PBEsol gives zinc- and silicon-codoped wurtzite Al0.67Sc0.33N, with 2.08% and 2.08% of cation sites occupied, respectively (stress-free, one quasi-random Al30Sc16SiZnN48 cell) (remark: the same calculation in HSE06 missed its lab check) a calculated E_g (counting any defect levels) of 3.08 eV.
HSE06 on r²SCAN+rVV10 geometries predicts that polar orthorhombic Hf0.5Zr0.5O2 (space group Pca2_1) with 6.25% of the cations replaced by Al and 3.12% of the anions replaced by H (stress-free, one quasi-random Hf15Zr15Al2O62H2 cell, uniform polarization reversal with oxygen crossing the cation planes, through Pbcm) has a calculated E_g (at the transition state) of 5.52 eV.
PBEsol gives t-ZrO2:Pr (P42/nmc) with 12.5% Pr on the cation sublattice and 3.12% charge-compensating V_O on the O sublattice (stress-free, one quasi-random Zr28Pr4O62 cell) (remark: not checked against measurements; 4f levels left out) a calculated E_g (counting any defect levels) of 3.84 eV.
LDA gives a bilayer of H-MoSeTe (Te-Mo-Se from the bottom) on H-MoSeTe (Se-Mo-Te from the bottom) in AbA BcB stacking (sites lettered from the bottom, anions in capitals) (remark: not checked against measurements) a calculated E_g of 1.18 eV.